First-principles data

SnZnSi2O6 (No. 146)
functional: rev-vdW-DF2
orientationally averaged effective hole mass (harmonic average): 0.991 m0
optical transition energy (median): 7.745 eV

cesium lithium chloride (CsLi2Cl3) (No. 115)
functional: r2SCAN meta-GGA
remark: doubtful
orientationally averaged effective hole mass (harmonic average): 2.176 m0

Mg2Mn4Se4TeS (No. 8)
functional: HSE06 hybrid DFT
orientationally averaged effective hole mass (harmonic average): 0.408 m0
maximum local spin moment: 4.518 μ_B

lead strontium titanium oxide (PbSrTi2O6) (No. 123), P = 6 GPa
functional: DFT (PBEsol)
remark: doubtful
orientationally averaged effective hole mass (harmonic average): 1.351 m0

silver aluminum sulfide (AgAlS2) (No. 156), shear strain of +1.5% between the [1-100] and [0001] directions
functional: r2SCAN meta-GGA
remark: doubtful
orientationally averaged effective hole mass (harmonic average): 0.727 m0

rubidium tantalum niobium nitride (Rb4TaNb3N8) (No. 81)
functional: r2SCAN meta-GGA
orientationally averaged effective hole mass (harmonic average): 0.777 m0
optical transition energy (median): 5.163 eV

barium nitride (Ba5N4) (No. 64)
functional: DFT (PBEsol)
remark: doubtful: the gap is so narrow that the bands may be inverted
orientationally averaged effective hole mass (harmonic average): 0.578 m0

LiC2S2 (No. 12)
functional: DFT (PBEsol)
orientationally averaged effective hole mass (harmonic average): 0.716 m0
Voigt–Reuss–Hill shear modulus: 6.44 GPa
Hill-averaged Young's modulus: 17.38 GPa
VRH Poisson's ratio: 0.349
speed of sound (longitudinal, polycrystalline): 3.969 km s⁻¹

dry ice (CO2)
functional: DFT-LDA
remark: doubtful
orientationally averaged effective hole mass (harmonic average): 3.458 m0

C3H9ClPb (No. 11)
functional: PBEsol+D3(BJ)
remark: doubtful
orientationally averaged effective hole mass (harmonic average): 2.736 m0

C5N4 (R3c), at 2 GPa
functional: HSE06+D3
remark: doubtful
orientationally averaged effective hole mass (harmonic average): 2.528 m0

PbCdSn2SeS3 (Cm)
functional: MGGAC
orientationally averaged effective hole mass (harmonic average): 0.241 m0

yttrium scandium oxide (Y3ScO6) (No. 148), ε_biax = +1.5% in the (10-10) plane
functional: DFT (PBEsol)
remark: doubtful
orientationally averaged effective hole mass (harmonic average): 1.562 m0

C6BrCl2N3O6 (C2), at 1.5 GPa
functional: DFT-LDA
remark: doubtful
orientationally averaged effective hole mass (harmonic average): 1.853 m0

M'-type GdTaO4
functional: DFT (PBEsol)
orientationally averaged effective hole mass (harmonic average): 1.728 m0
maximum local spin moment: 6.870 μ_B

Al5InP2As4 (P3m1), +2% uniaxial strain along [1-100]
functional: r2SCAN meta-GGA
orientationally averaged effective hole mass (harmonic average): 0.310 m0
E_strained − E_unstrained: 3.268 meV atom⁻¹
σ_uniaxial (tensile > 0): 2.303 GPa

BAl3P4 (No. 38)
functional: MVS
orientationally averaged effective hole mass (harmonic average): 0.357 m0

Zr4Rh4SbAs3 (No. 215)
functional: r2SCAN meta-GGA
orientationally averaged effective hole mass (harmonic average): 0.348 m0

KCrTeO6 (No. 149), P = 5 GPa
functional: HSE06 hybrid DFT
orientationally averaged effective hole mass (harmonic average): 2.021 m0
maximum local spin moment: 1.164 μ_B

aluminum tin tantalum oxide (AlSn2TaO6) (No. 225), at the lattice parameters of ScSn2TaO6
functional: r2SCAN meta-GGA
orientationally averaged effective hole mass (harmonic average): 0.450 m0
optical transition energy (median): 5.439 eV

C8H12O4 (No. 2), P = 8 GPa
functional: optB88-vdW
orientationally averaged effective hole mass (harmonic average): 2.033 m0

Cs-Au-Bi compound Cs2AuBi (No. 63)
functional: r²SCAN+D3(BJ)
orientationally averaged effective hole mass (harmonic average): 1.328 m0

Cu2HgSiS2TeSe (No. 1), ε_biax = -1.5% in the (001) plane
functional: DFT (PBEsol)
remark: doubtful: the gap is so narrow that the bands may be inverted
orientationally averaged effective hole mass (harmonic average): 0.169 m0

AgAs2BiSe6, two-dimensional crystal
functional: DFT (PBEsol)
orientationally averaged effective hole mass (harmonic average): 0.220 m0